Formula	Space group	Case	Functional	Result
InBiCl6	P312	-	SevenNet-0+D3(BJ) (machine-learned potential)	enthalpy of formation -1.22 eV atom⁻¹
Ni1 O3 Zr1	R-3	-	DFT (LDA)	net magnetization 0.40 μB/atom
Al3 Au1 Cu1 Ni1 Y3	P-6	-	DFT (PBEsol)	softest optical mode frequency at q = 0 (negative if unstable) 95.07 cm-1; ab-plane electron-phonon resistivity at room temperature 47.33 uOhm cm; phonon resistivity ρ<sub>ph</sub> parallel to c at room temperature 28.37 uOhm cm; electron-phonon coupling constant λ 0.410; electron mean free path (EMFP) at room temperature 4.353 nm
Ag1 Ga1 P1 Pd4	P4/mmm	in the unit cell of Pd<sub>4</sub>CuGaP	DFT (r2SCAN)	mean density of states in a window of roughly ±0.2 eV centred on E<sub>F</sub> 0.446 states/eV per atom
HfTiB4	P6/mmm	-	PBEsol+DMFT	theoretical energy gap 0.00 eV
K2 S3 Se1 Sn1 Th1	Pm	-	DFT (PBEsol)	total (electronic + ionic) dielectric constant 25.7
La2 Pd1 Rh1	Amm2	-	DFT (PBEsol)	enthalpy of formation -0.73 eV atom⁻¹
Al3 As1 P2	Pmn2<sub>1</sub>	-	PET-OMAD-S (machine-learned potential)	V/N 21.2 Å3/atom